| formula | method | remark | result |
|---|---|---|---|
| Pmn21 TaIrTe4(001) on Fm-3m HfN(100) | r²SCAN+rVV10 | - | work of separation (WoS) 1.25 J m-2; shortest interfacial contact distance 2.88 angstrom; Φ(TaIrTe₄) − Φ(HfN) 2.29 eV |
| ScPt/GaSb(110) interface | r²SCAN | - | interfacial energy per unit area (γ_int) 0.38 J m-2 |
| F-43m AlP(110) on F-43m GaP(110) | HSE06 | this method missed its lab check | CBO (AlP relative to GaP) -0.53 eV |
| Pt₂Te₃/AlGaN₂(0001) interface | r²SCAN with HSE06 band edges | this method failed its lab check | electron barrier height 1.08 eV; hole barrier height 3.10 eV |